TiN(100) with one Ti at 4.2 Å depth replaced by S | RPBE on rescaled rev-vdW-DF2 geometries (remark: the same calculation in rev-vdW-DF2 missed its lab check on pure metals) | substitution energy (S taken from gaseous H2S minus H2, Ti returned to solid Ti) 7.69 eV
amorphous indium-gallium oxide (1:5 In:Ga), Ga atom (bonded to 6 O; 3.74 Å from the defect) at an O vacancy holding one H (charge -1; as H on metal; the missing O was bonded to 1 In and 2 Ga; nearest metals Ga at 1.6 Å, Ga at 2.0 Å, In at 2.2 Å, Ga at 3.3 Å and Ga at 3.3 Å) | LAK on r²SCAN geometries (remark: such values missed their lab check; a learned potential made the glass; metals trap two of the electrons, and in HSE06 such forms are almost never as stable as charge +1) | quadrupole coupling C_Q of ⁷¹Ga 8.0 MHz
Mo in Im-3m, N-S pair (interstitial N and S on Mo's site), 108-site supercell, pair distance 3.66 Å, no shared host neighbors, N coordinated to 4 Mo | RPBE on rescaled r²SCAN geometries (remark: not checked against measurements; the interaction reaches far, so further shells and periodic images may matter) | binding energy (positive if they attract) 0.253 eV
one Ca atom on free-standing monolayer 1H-MoSe2 with one Mo vacancy | rev-vdW-DF2 on r²SCAN+rVV10 geometries (remark: not checked against measurements; a trap on the path costs more to leave; leaving the opening costs more) | barrier to pass through the sheet from where it lands 0.36 eV
ZrO2:Al,Cl (P21/c monoclinic) with 6.25% cation-site Al and 3.12% anion-site Cl, fully relaxed Zr30Al2O62Cl2 supercell, one special quasi-random structure | r²SCAN (remark: not checked against measurements) | shortest edge of the pseudocubic cell 5.169 Å | middle edge of the pseudocubic cell 5.173 Å | longest edge of the pseudocubic cell 5.405 Å
amorphous Ga2O3, O atom (bonded to 3 Ga; 2.79 Å from the defect) at an O vacancy holding one H (charge -1; as H on metal; the missing O was bonded to 3 Ga; nearest metals Ga at 1.4 Å, Ga at 1.7 Å, Ga at 2.1 Å, Ga at 3.1 Å and Ga at 3.5 Å) | HSE06 on r²SCAN geometries (remark: such values missed their lab check; a learned potential made the glass; metals trap two of the electrons) | quadrupole coupling C_Q of ¹⁷O 6.34 MHz
clean Si(100)-p(2×2) with buckled dimers, C atom (bonded to 3 H and Si; one of 3 alike) of intact adsorbed SiMe3(OH), surface coverage 0.85 nm⁻² | r²SCAN ΔSCF on r²SCAN+rVV10 geometries (remark: not checked against measurements; at best metastable, as a reacted form is lower) | core-level C 1s binding-energy shift (relative to C bonded to 3 H and Si in gaseous SiMe3(OH)) -0.08 eV
3C-SiC in F-43m, Mo on Si's site, 3C polytype, charge +1, spin 1/2, about D2d symmetry, nucleus: Si with 4 C at 1.88 to 1.89 Å, 5.34 Å from the atom with the most spin, mean of 8 alike | r²SCAN on HSE06 geometries | net spin on the atom (in its Voronoi cell) 0.000 electrons
protonolysis reaction SiCl(CH3)3(g) + HI(g) → SiClI(CH3)2(g) + CH4(g) | ωB97X-D3(BJ) | Si-C distance (reacting bond in the first reactant) 1.86 Å | Si-C Mayer bond order (reacting bond in the first reactant) 1.15 | Hirshfeld charge on the Si in the first reactant 0.39 e | H-I distance (reacting bond in the second reactant) 1.61 Å | H-I Mayer bond order (reacting bond in the second reactant) 0.99
InP(110) (clean surface), Zn atom (in C2H5Zn; bonded to C, and to P of the surface) of the adsorbed product of the step ZnEt2 → ZnEt* + Et*, surface coverage 0.68 nm⁻² | r²SCAN on r²SCAN+rVV10 geometries (remark: the product may have lower forms) | Bader charge of Zn (ground state) 0.66 e | Bader charge of Zn (with the core hole, counting its charge) 1.07 e | adsorbate's gain of Bader electrons with the core hole (which overstates the charge transfer) 0.41
hexagonal GaN, Fe-Ca pair (Fe_{Ga}–Ca_{Ga}), charge +1, spin 5/2, about Cs symmetry, nucleus: Ga with 4 N at 1.91 to 1.96 Å, 3.23 Å from the atom with the most spin, mean of 2 alike | HSE (remark: the ground state is unsure; the isotropic part lacks core polarization) | principal ⁶⁹Ga hyperfine value (smallest in size) 11.2 MHz | principal ⁶⁹Ga hyperfine value (middle in size) 11.6 MHz | principal ⁶⁹Ga hyperfine value (largest in size) 16.5 MHz
an SnS-type monolayer of PbSnSeTe (Sn and Se above, Pb and Te below), relaxed from a polar start | HSE06 on r²SCAN+rVV10 geometries (remark: not checked against measurements; another form is lower than the polar one) | theoretical band gap 1.6 eV
the aqueous equilibrium [TaO(OH)4(H2O)]⁻ + C7H6O3 ⇌ [TaO(C7H4O3)(OH)2(H2O)]⁻ + 2 H2O, ligand, in any protonation state: salicylate | ωB97M-V/SMD//B3LYP-D4 with no outer waters (remark: not checked against measurements, and ωB97M-V/SMD's mean absolute error on binding constants is 9.3 log units) | log10 of the equilibrium constant at 25 °C 9.8 | standard Gibbs energy of reaction at 25 °C -55.7 kJ/mol
wurtzite AlN in P6_3mc, Sb substitutional on N (Sb_{N}), N↑ − N↓ equivalent to 2 μB at q = +2 and 1 μB at q = +1 | HISS (remark: the spin is unsure; such barriers missed their lab check, and real ones can be far lower) | Marcus capture barrier (hole capture at charge +1) 0.37 eV
the reaction (CH3)3CNH2* → CH3C(CH2)(CH3)NH2* + H* on Ru(0001) precovered with 2.5 acac per nm², 1.59 nm² cell, acac: acetylacetonate | r²SCAN+rVV10//rev-vdW-DF2 (remark: the same calculation in rev-vdW-DF2 missed its lab check on clean surfaces' barriers; the clean surface's cell may differ in width) | energy of the transition state less that on the clean surface, both relative to the gas 0.53 eV
c-BN, H-Mg pair (H_{i}–Mg_{B}), charge -1, spin 1/2, about C3v symmetry, nucleus: B with 4 N at 1.51 to 1.61 Å and 1 H at 1.61 Å, 1.61 Å from the atom with the most spin, mean of 3 alike | PBEsol on HSE06 geometries (remark: this charge is never the stable one) | isotropic ¹¹B hyperfine coupling a 6.42 MHz | axial ¹¹B hyperfine coupling b (A∥ = a + 2b) 2.20 MHz | quadrupole coupling eQVzz/h of ¹¹B -0.62 MHz | net spin on the atom (in its Voronoi cell) 0.007 electrons
amorphous In-Ga-Zn oxide (In:Ga:Zn = 2:1:1), O atom (bonded to 4 In; 3.45 Å from the defect) at an O vacancy (charge 0; the missing O was bonded to 1 In, 2 Ga and 1 Zn; nearest metals Ga at 1.6 Å, Ga at 1.6 Å, In at 2.2 Å, Zn at 2.4 Å and In at 3.7 Å) | HSE06 on r²SCAN geometries (remark: such values missed their lab check; a learned potential made the glass; the sign means little, as η is near 1) | quadrupole coupling C_Q of ¹⁷O -3.06 MHz
InGaZnO4 (amorphous, quench rate = 3 K/ps), O atom (neighbours Ga at 1.83 Å (which has 4 O), Zn at 1.98 Å (5 O), Zn at 2.02 Å (4 O), In at 2.24 Å (6 O); 2.24 Å from the defect) at an O vacancy (charge +2; the missing O was bonded to 2 Ga and 2 Zn; nearest metals Ga at 2.1 Å, Zn at 2.2 Å, Zn at 2.3 Å, Ga at 2.4 Å and In at 3.4 Å), 1 eV line broadening, absolute energy scale set by the measured peak of ZnO | r²SCAN with a full core hole (remark: not checked against measurements; a learned potential made the glass) | peak cross-section of the O K-edge absorption (1st of 4 peaks) 1.01 Mb | peak cross-section of the O K-edge absorption (2nd of 4 peaks) 0.69 Mb | peak cross-section of the O K-edge absorption (3rd of 4 peaks) 0.60 Mb | peak cross-section of the O K-edge absorption (4th of 4 peaks) 0.79 Mb
Re in P63/mmc, free-standing 0.74 nm diameter [0001] nanowire, 13 atoms per repeat | RPBE on rescaled r²SCAN geometries | density of states at the Fermi level 0.876 states/(eV atom)
reactant complex of the gas-phase reaction Al(CH3CH(CH3)O)(CH3)2 + Si(OH)3(Si(OH)3) → Al(CH3CH(CH3)O)(Si(OH)3)(CH3) + Si(OH)3(CH3), singlet; second reactant: a molecular model of an oxygen vacancy, which is an Si-Si bond; surface modeled: silica | ωB97X-D3(BJ) | entropy at 298 K and 1 bar relative to the separated reactants -226.6 J/(mol K) | Al-O distance (additional bond between the two reactants) 1.95 Å | Al-O Mayer bond order (additional bond between the two reactants) 0.55 | total Hirshfeld charge on the first reactant's atoms -0.12 e
initially bare rutile GeO2(110), after adsorbing 1.9 HF per nm², 1.07 nm² cell | r²SCAN+rVV10 (remark: sensitive to the slab's thickness) | mean Bader charge before the modification (surface Ge bonded to 1 F of the added atoms) 2.53 e | mean Bader charge after the modification (surface Ge bonded to 1 F of the added atoms) 2.62 e | mean length of the intact back bonds to O before the modification (surface Ge bonded to 1 F of the added atoms) 1.852 Å | mean length of the intact back bonds to O after the modification (surface Ge bonded to 1 F of the added atoms) 1.910 Å
monoclinic ZrO2 in P21/c, Pd on Zr's site, charge -1, spin 1/2, about C1 symmetry, nucleus: Zr with 7 O at 2.00 to 2.32 Å, 3.94 Å from the atom with the most spin | HSE (remark: hardly checked against measurements for such a metal; the isotropic part lacks core polarization) | axial ⁹¹Zr hyperfine coupling b (A∥ = a + 2b) -1.34 MHz
amorphous In-Zn oxide (In:Zn = 1:3), Zn atom (bonded to 4 O; 2.47 Å from the defect) at interstitial H (charge +1; as a hydroxyl; nearest metals Zn at 2.4 Å, Zn at 2.5 Å, Zn at 2.7 Å, In at 2.8 Å and Zn at 3.0 Å) | r²SCAN (remark: such values missed their lab check; a learned potential made the glass) | quadrupole coupling C_Q of ⁶⁷Zn 18.2 MHz | field-gradient asymmetry η 0.28
reactant-side complex along the gas-phase abstraction path from ReF6 + CH3 to ReF5 + CH3F, triplet state | PW6B95-D3(BJ)//ωB97X-D3(BJ) (remark: not checked against measurements; strong spin-orbit coupling is left out) | enthalpy at 298 K relative to the separated reactants -4.8 kJ/mol